Calculated properties

Q: What does r2SCAN+rVV10 give for Fd-3m magnesium aluminate (100) on R-3m cuprous chromite (1-102)?
A: The work of separation is 1.26 J/m², the shortest distance across is 1.92 Å and the interface dipole is 1.59 eV.

Task: estimate the r2SCAN+rVV10 result for P-3m1 MgO2H2(0001) on P63mc beryllium oxide (0001)A.
Answer: work of separation 0.664 J/m², shortest distance across 1.83 Å and interface dipole -1.51 eV

Q: What does r2SCAN+rVV10 give for Fm-3m HfC(100) on I41/amd YSi2(103)?
A: The work of separation is 1.96 J/m², the shortest distance across is 1.85 Å and the contact potential is -0.0535 eV.

Task: estimate the r2SCAN+rVV10 result for iridium(001)/Hf-terminated strontium hafnate (010) (remark: this method failed a lab check: a work of adhesion's change between two substrates).
Answer: work of separation 1.83 J/m², work of adhesion (at most twice the metal's surface energy) 1.83 J/m² and contact angle 119 degrees

Q: What does r2SCAN+rVV10 give for R-3 CaSnO3(10-14) on I41/a BaWO4(001)?
A: The work of separation is 0.937 J/m², the shortest distance across is 2.23 Å and the interface dipole is 0.389 eV.

Task: estimate the r2SCAN+rVV10 result for P63/mmc ruthenium(10-11) on P63/mmc vanadium aluminum carbide (0001).
Answer: work of separation 6.40 J/m², shortest distance across 2.35 Å and contact potential 0.181 eV

Q: What does r2SCAN+rVV10 give for P63mc aluminum nitride (11-20) on Pnma strontium carbonate (101)?
A: The work of separation is 1.06 J/m², the shortest distance across is 1.93 Å and the interface dipole is 2.15 eV.

Task: estimate the r2SCAN+rVV10 result for Pnnm ruthenium diphosphide (101) on P4/nmm BaZrN2(001).
Answer: work of separation 0.847 J/m², shortest distance across 3.34 Å and interface dipole 2.56 eV

Task: estimate the r2SCAN+rVV10 result for Pm-3m cesium chloride (110) on Pnma strontium stannate (001).
Answer: work of separation 0.780 J/m², shortest distance across 2.93 Å and interface dipole -1.84 eV

Task: estimate the r2SCAN+rVV10 result for P42/mnm ruthenium dioxide (100) on Pm-3m barium zirconate (100), fit 3 (remark: this method failed a lab check: work of separation).
Answer: work of separation 0.862 J/m²

Task: estimate the r2SCAN+rVV10 result for Fm-3m copper(110) on Cmcm zirconium disilicide (010), fit 2.
Answer: work of separation 3.83 J/m², shortest distance across 2.38 Å and contact potential 1.22 eV

Q: What does r2SCAN+rVV10 give for Pnma dicalcium silicate (010) on Immm CsS(011)?
A: The work of separation is 0.671 J/m², the shortest distance across is 2.75 Å and the interface dipole is 0.488 eV.

Q: What does r2SCAN+rVV10 give for P63/mmc TaS2(0001) on Immm V3B4(001), fit 2?
A: The work of separation is 2.95 J/m², the shortest distance across is 2.30 Å and the contact potential is 2.09 eV.

Q: What does r2SCAN+rVV10 give for Pm-3m rubidium calcium fluoride (110) on Pnma lanthanum yttrium oxide (001)?
A: The work of separation is 1.81 J/m² and the shortest distance across is 2.25 Å.

Q: What does r2SCAN+rVV10 give for Fm-3m NbC(100) on Cmc21 WP2(021), fit 4?
A: The work of separation is 1.58 J/m², the shortest distance across is 1.79 Å and the contact potential is -1.72 eV.

Task: estimate the r2SCAN+rVV10 result for cerium(001)/ZrO2-terminated barium zirconate (001) (remark: this method failed a lab check: a work of adhesion's change between two substrates).
Answer: work of separation 1.53 J/m², work of adhesion (at most twice the metal's surface energy) 1.53 J/m² and contact angle 87.2 degrees

Q: What does r2SCAN+rVV10 give for Fm-3m hafnium carbide (100) on Fm-3m calcium oxide (100) (remark: this method failed a lab check: work of separation)?
A: The work of separation is 2.38 J/m².

Task: estimate the r2SCAN+rVV10 result for Fm-3m strontium oxide (100) on Pnna GeAsSe(001).
Answer: work of separation 0.353 J/m², shortest distance across 3.30 Å and interface dipole -0.398 eV

Task: estimate the r2SCAN+rVV10 result for P63/mmc indium monoselenide (0001) on R-3m cadmium chloride (0001).
Answer: work of separation 0.232 J/m², shortest distance across 3.80 Å and interface dipole 0.0488 eV

Task: estimate the r2SCAN+rVV10 result for Pm-3m SrTl(100) on Fm-3m strontium oxide (100) (remark: this method failed a lab check: work of separation).
Answer: work of separation 0.641 J/m²

Task: estimate the r2SCAN+rVV10 result for Fm-3m Pd(111) on I4/mcm Co2B(101), fit 2.
Answer: work of separation 4.49 J/m², shortest distance across 2.10 Å and contact potential 0.753 eV

Task: estimate the r2SCAN+rVV10 result for F-43m zinc selenide (110) on Pnma lanthanum rhodate (100), fit 2.
Answer: work of separation 1.47 J/m², shortest distance across 2.04 Å and interface dipole 0.277 eV

Q: What does r2SCAN+rVV10 give for P63mc cadmium bromide (0001) [4H polytype] on R-3m Bi2GeTe4(0001)?
A: The work of separation is 0.200 J/m², the shortest distance across is 3.67 Å and the interface dipole is -0.0352 eV.

Q: What does r2SCAN+rVV10 give for Fm-3m LiCl(100) on R-3m Sr3P2O8(01-12)?
A: The work of separation is 0.730 J/m², the shortest distance across is 1.85 Å and the interface dipole is 0.677 eV.

Task: estimate the r2SCAN+rVV10 result for Fm-3m strontium fluoride (111) on P42/nmc hafnium oxide (101).
Answer: work of separation 1.09 J/m², shortest distance across 2.09 Å and interface dipole -1.31 eV

Task: estimate the r2SCAN+rVV10 result for niobium(110)/dititanium nitride (110).
Answer: work of separation 3.70 J/m², work of adhesion (at most twice the metal's surface energy) 3.70 J/m², contact angle 60.4 degrees and spacing 1.65 Å

Q: What does r2SCAN+rVV10 give for I41/amd titanium dioxide (112) on I-42m copper zinc germanium sulfide (001)?
A: The work of separation is 0.515 J/m², the shortest distance across is 1.96 Å and the interface dipole is 0.598 eV.

Q: What does r2SCAN+rVV10 give for P63mc aluminum nitride (11-20) on R-3m boron suboxide (01-12)?
A: The work of separation is 3.69 J/m², the shortest distance across is 1.52 Å and the interface dipole is -1.01 eV.

Q: What does r2SCAN+rVV10 give for Fm-3m strontium oxide (100) on I4/mmm Ca4Sb2O(001)?
A: The work of separation is 0.590 J/m², the shortest distance across is 2.33 Å and the interface dipole is -2.56 eV.

Task: estimate the r2SCAN+rVV10 result for Fm-3m xenon(100) on I4/mmm Sr4As2O(001).
Answer: work of separation 0.147 J/m², shortest distance across 3.80 Å and interface dipole -0.335 eV

Task: estimate the r2SCAN+rVV10 result for P63/mmc cobalt(10-10) on Pnma platinum silicide (101).
Answer: work of separation 3.86 J/m², shortest distance across 2.20 Å and contact potential -0.300 eV

Task: estimate the r2SCAN+rVV10 result for C2/c bismuth vanadate (010) on Fm-3m lithium chloride (100).
Answer: work of separation 0.687 J/m², shortest distance across 2.02 Å and interface dipole 0.121 eV